r2SCAN+rVV10//rev-vdW-DF2 run on the reaction Ru(cymene)(chd)* + O* → Ru(cyclo[C(CH(CH3)2)CHCHC(CH2)CHCH])(chd)* + OH* on Ru(0001), chd: 1,3-cyclohexadiene, cymene: p-cymene (remark: this method puts whole depositions too far uphill) finished: reaction energy with each species adsorbed separately = -2.34 eV
optB88-vdW//r2SCAN+rVV10 run on clean (110) surface of molybdenum, reaction [C5H14NSi]* + GaMe3 → Me* + [C5H14NSi]GaMe2* (GaMe3 = trimethylgallium) at a full inhibitor layer of (dimethylamino)trimethylsilane (bound by SiMe3(NMe2) → SiC5H14N* + ½ H2; 2.0 per nm²), 1.54 nm² periodic slab model (remark: not checked against measurements) finished: energy change of reaction from isolated reactants to adsorbed products = 0.21 eV